DFT results

Within rev-vdW-DF2 on r²SCAN+rVV10 geometries, the reaction B-O + HBr → B-Br + H-O of one molecule with one B-O bond in B/P co-doped amorphous silica (3 B and 2 P per 14 Si, Si₂₈B₆P₄O₇₅ supercell) (at one 1.37 Å bond of the attacked BO3 unit, selected for low transition-state energy, the leaving O bridging 1 B and 1 Si at an angle of 118°) (remark: the same calculation in r2SCAN+rVV10 missed its lab check on reaction energies; the glass is a bond-switching model; the attacked bond doesn't fully break) is found to have a product-state energy with the free molecule plus empty glass as the zero of energy (negative = more stable) of 0.51 eV.
the reaction NiCp(NO)* → Ni(cyclo[CCHCHCHCH])(NO)* + H* on Al-terminated NiAl(100) was studied in RPBE//rev-vdW-DF2 (remark: this method puts whole depositions too far uphill; an adsorbate's ring lies on the surface, and has nearly left its metal), where its ΔE_r (each adsorbed species calculated separately) equals -0.30 eV.
Within RPBE//r²SCAN+rVV10, the etch step (*Si)(*SiH)SiF2 + F2(g) → (*SiH)SiF3 + *SiF (F2 breaking the Si-Si back bond; once the site has reacted with 1 HF) on H-Si(110) surface with each top Si atom singly terminated (simulation cell of 1.25 nm²) (remark: not checked against measurements) is found to have an energy of reaction (infinitely separated reactants to product) of -7.99 eV.
The reaction N-SiCl3* + NH2 → N-SiCl2(NH2)* + Cl (ligand's substitution by a radical; following N-H* + SiCl4 → N-SiCl3* + HCl; the grafted Si is bonded to one NH of the surface) on β-Si₃N₄(0001) surface with 6.0 NH₂/nm² and 6.0 NH/nm² (A = 1.50 nm² per surface cell) was studied in HSE06-D3(BJ)//r²SCAN+rVV10 with a ωB97M-V cluster correction (remark: not checked against measurements), where its E(separated products) − E(separated reactants) equals 0.01 eV.
the reaction CF2C(O)CC(CF3)O* → CF3C(O)CC(CF)O* + F* on Al/Cu-terminated θ-CuAl2(101) was studied in rev-vdW-DF2 (remark: not checked against measurements), where its ΔE_r (each adsorbed species calculated separately) equals -1.39 eV.
Within optB88-vdW//rev-vdW-DF2, the reaction Hf(HN(CH3)2)(N(CH3)2)Cp(NH)* → Hf(N(CH3)2)Cp(NH)* + HN(CH3)2* on Hf/N-terminated HfN(100) (remark: this method puts whole depositions too far uphill) is found to have a ΔE_r (each adsorbed species calculated separately) of -1.21 eV.
The ligand transfer F* + SiCl2(CH3)2 → Cl* + SiFCl(CH3)2, which hands Cl to a top Ga atom (originally bonded to 3 F and 2 O) on fluorine-passivated β-Ga₂O₃(010) with 11.6 fluorine atoms per nm² (surface area of 1.37 nm² per cell) was studied in HSE06-D3(BJ)//r²SCAN+rVV10 (remark: not checked against measurements; the ligand ends on another atom; the surface is metastable, as it has a lower form), where its energy of the separated products relative to the most strongly bound state found equals 1.01 eV.
CH₃CH₂I(ads) → CH₂CH₂I(ads) + H(ads) on Ru(0001) at an O precoverage of 9.8 nm⁻² (in-plane cell area 1.02 nm²) was studied in RPBE//rev-vdW-DF2 (remark: not checked against measurements), where its ΔE_r (each adsorbed species calculated separately) equals 1.17 eV.